DFT results

| compound | space group | functional | bulk resistivity at room temperature [μΩ·cm] |
|---|---|---|---|
| Ba2Rh intermetallic | P-3m1, #164 | PBEsol | 36.0 |